Calculated properties

reaction HBr + Ta(O)(OH)2(OTa(O)(OH)2) → Ta(O)Br(OH)2 + Ta(O)(OH)3 in aqueous solution, in pure water, 1 M undissociated molecules, continuum solvation only
functional: LC-ωPBE-D3(BJ)/SMD//B3LYP-D4
remark: checked against only a few measurements
ΔG of reaction (25 °C): -4.4 kJ/mol

the aqueous reaction H13FSi9 (SMILES F[Si]12[SiH2][SiH]3[SiH2][SiH]([SiH2][SiH]1[SiH2]3)[SiH2]2) + H2O2 → H13FOSi9 (SMILES F[Si]12O[SiH2][SiH]3[SiH2][SiH]([SiH2][SiH]1[SiH2]3)[SiH2]2) + H2O, undissociated molecules at 1 mol/L in pure water, no explicit solvent
functional: LC-ωPBE-D3(BJ)/SMD//B3LYP-D4
remark: checked against only a few measurements
ΔG of reaction (25 °C): -498.6 kJ/mol

the aqueous reaction HF + As(OH)2(OAs(OH)2) → AsF(OH)2 + As(OH)3, undissociated molecules at 1 mol/L in pure water, no explicit solvent
functional: ωB97M-V/C-PCM//B3LYP-D4
remark: checked against only a few measurements
ΔG of reaction (25 °C): -33.1 kJ/mol

reaction H2O + SiF3(OGe(OH)3) → SiF3(OH) + Ge(OH)4 in aqueous solution, in pure water, 1 M undissociated molecules, continuum solvation only
functional: ωB97M-V/C-PCM//B3LYP-D4
remark: checked against only a few measurements
ΔG of reaction (25 °C): -3.0 kJ/mol

H2O + GeCl(OH)3 → HCl + Ge(OH)4 (in water), in pure water, 1 M undissociated molecules, continuum solvation only
functional: ωB97M-V/SMD//B3LYP-D4
remark: checked against only a few measurements
ΔG of reaction (25 °C): 26.3 kJ/mol
reaction electronic energy: 39.6 kJ/mol

the aqueous reaction CH3C(O)OOH + SiF3(GeH3) → CH3COOH + SiF3(OGeH3), undissociated molecules at 1 mol/L in pure water, no explicit solvent
functional: ωB97M-V/C-PCM//B3LYP-D4
remark: checked against only a few measurements
ΔG of reaction (25 °C): -468.8 kJ/mol

reaction HF + P(O)(OH)2(OB(OH)2) → H3PO4 + BF(OH)2 in aqueous solution, in pure water, 1 M undissociated molecules, continuum solvation only
functional: ωB97M-V/C-PCM//B3LYP-D4
remark: ωB97M-V favors borates' fluorination far too much, to judge by measurements
ΔG of reaction (25 °C): -28.8 kJ/mol

formation of Hf(OH)4 and Y(OH)3(H2O) from H2O and Y(OH)2(OHf(OH)3)(H2O) in aqueous solution, in pure water, 1 M undissociated molecules, continuum solvation only
functional: LC-ωPBE-D3(BJ)/SMD//B3LYP-D4
remark: checked against only a few measurements
ΔG of reaction (25 °C): 10.7 kJ/mol

H2O + Ge(GeH3)4 → GeH4 + Ge(OH)(GeH3)3 (in water), in pure water, 1 M undissociated molecules, continuum solvation only
functional: r2SCAN-D4/SMD//B3LYP-D4
remark: checked against only a few measurements
ΔG of reaction (25 °C): 22.4 kJ/mol

CH3C(O)OOH + SiH2(OH)(AsH2) → CH3COOH + SiH2(OH)(OAsH2) (in water), in pure water, 1 M undissociated molecules, continuum solvation only
functional: r2SCAN-D4/SMD//B3LYP-D4
remark: checked against only a few measurements
ΔG of reaction (25 °C): -368.8 kJ/mol

the aqueous reaction H2O + SiH2(OH)(SiH2PH2) → SiH2(OH)2 + SiH3(PH2), undissociated molecules at 1 mol/L in pure water, no explicit solvent
functional: ωB97M-V/SMD//B3LYP-D4
remark: checked against only a few measurements
ΔG of reaction (25 °C): -115.6 kJ/mol
reaction electronic energy: -99.0 kJ/mol

reaction NH2OH + Si(OH)3(N(SiH3)2) → Si(OH)3(ONH2) + SiH3(NHSiH3) in aqueous solution, in pure water, 1 M undissociated molecules, continuum solvation only
functional: ωB97M-V/SMD//B3LYP-D4
remark: checked against only a few measurements
ΔG of reaction (25 °C): -25.7 kJ/mol
reaction electronic energy: -16.6 kJ/mol

reaction Si(NH2)(OSiH3)3 + H3PO4 → Si(NH2)(OSiH3)2(OP(O)(OH)2) + SiH3(OH) in aqueous solution, in pure water, 1 M undissociated molecules, continuum solvation only
functional: r2SCAN-D4/SMD//B3LYP-D4
remark: checked against only a few measurements
ΔG of reaction (25 °C): -4.6 kJ/mol

SiH2F(GeH3) + H2O2 → SiH2F(OGeH3) + H2O (in water), in pure water, 1 M undissociated molecules, continuum solvation only
functional: r2SCAN-D4/SMD//B3LYP-D4
remark: checked against only a few measurements
ΔG of reaction (25 °C): -455.1 kJ/mol

aqueous reaction H3PO4 + [Si(OH)3(OAl(OH)3)]⁻ → Si(OH)3(OP(O)(OH)2) + [Al(OH)4]⁻, in pure water, 1 M undissociated molecules, continuum solvation only
functional: DLPNO-CCSD(T)/CBS//B3LYP-D4 plus ωB97M-V/SMD solvation
remark: checked against only a few measurements
ΔG of reaction (25 °C): 30.7 kJ/mol

HF + Ge(OH)(GeH3)(SiH3)2 → GeF(OH)(GeH3)(SiH3) + SiH4 (in water), in pure water, 1 M undissociated molecules, continuum solvation only
functional: LC-ωPBE-D3(BJ)/SMD//B3LYP-D4
remark: checked against only a few measurements; the continuum hydrates HF too weakly
ΔG of reaction (25 °C): -49.4 kJ/mol